First-principles data

Task: estimate the r²SCAN result for an O atom (bonded to 2 In and 2 Zn; 3.79 Å from the defect) at an O vacancy holding two H (charge 0; as two H on metals; the missing O was bonded to 2 In and 2 Zn; nearest metals In at 2.1 Å, Zn at 2.3 Å, In at 2.4 Å, Zn at 2.6 Å and Zn at 3.7 Å) in amorphous In-Ga-Zn oxide (In:Ga:Zn = 5:1:3) (remark: not checked against measurements; a learned potential made the glass; with the core hole its sign may differ).
Answer: O 1s binding energy shift without final-state effects, relative to the O average in the defect-free film -0.30 eV and O 1s binding energy shift in the initial-state approximation, relative to the same atom without the defect -0.02 eV

Q: What does vdW-DF2 give for NH₂ on clean Nb(110) (coverage 0.81 per nm², intact)?
A: The shortest adsorbate–surface N–Nb distance is 2.30 Å.

Task: estimate the r²SCAN result for an O atom (neighbours Ga at 1.78 Å (which has 4 O), Ga at 1.85 Å (5 O), Ga at 2.03 Å (5 O)) in amorphous In-Ga oxide (In:Ga = 1:5) (defect-free, quenched sample 3) (remark: not checked against measurements; a learned potential made the glass).
Answer: O 1s binding energy shift without final-state effects, relative to the O average in the defect-free film 0.11 eV

Task: estimate the ωB97M-V//r²SCAN+rVV10 result for the reaction In(NH2)3* → In vacancy + In(NH2)3(g) at a top In atom (originally bonded to 3 O and 3 F) on fluorinated bixbyite In2O3(111), with 3.4 F per nm² (1.78 nm² cell) (remark: not checked against measurements).
Answer: etch product desorption energy 5.97 eV

Q: What does optB88-vdW//rev-vdW-DF2 give for the reaction Hf(NH2)I3* + H* → Hf(NH2)I2* + HI* on Hf/N-terminated HfN(100) (remark: the same calculation in rev-vdW-DF2 missed its lab check; freeing the products takes more than this barrier; a reactant or product has no intact minimum)?
A: The barrier height from the separately adsorbed reactants is 2.79 eV.

Task: estimate the rev-vdW-DF2 on r²SCAN+rVV10 geometries result for the reaction Ga-O + NH3 → Ga-NH2 + H-O of one molecule with one Ga-O bond in amorphous phase of Ga₂O₃ (at one 1.88 Å bond picked as typical, with the attacked Ga bonded to 4 O, and the leaving O to 3 Ga at angles of 123° and 136° to the bond) (remark: barely checked against measurements; a learned potential made the glass; other bonds change too; probably about 0.2 eV too low, to judge by coupled cluster on molecules; the search is unsure in glasses with a metal; the attacked bond doesn't fully break).
Answer: barrier height ΔE‡ relative to the infinitely separated molecule and glass 2.14 eV

Task: estimate the r²SCAN ΔSCF on r²SCAN+rVV10 geometries result for a C atom (bonded to 2 H, O and C) of intact adsorbed EtOH on clean (11-20) surface of the 4H polytype of SiC (coverage 0.93 per nm²) (remark: not checked against measurements; at best metastable, as a reacted form is lower; less sure, as electrons probably drifted into a level that the hole pulls down).
Answer: C 1s binding energy shift relative to the C bonded to 2 H, O and C in ethanol vapor -0.07 eV and final-state (screening) part of the C 1s shift (relative to C bonded to 2 H, O and C in gaseous EtOH) -1.75 eV

Q: What does PBEsol on HSE06 geometries give for the silicon-vacancy pair (Si_Ga–Va_Ga) in cubic GaP (charge -1, spin 1/2, about C1 symmetry, nucleus: P with 4 Ga at 2.36 to 2.40 Å, 3.84 Å from the atom with the most spin) (remark: the isotropic part lacks core polarization; in a test radical the isotropic part was over 25% off the all-electron value)?
A: The A_iso(³¹P) is 37.3 MHz and the ³¹P dipolar HFC A_dip (A∥ = A_iso + 2A_dip) is 17.5 MHz.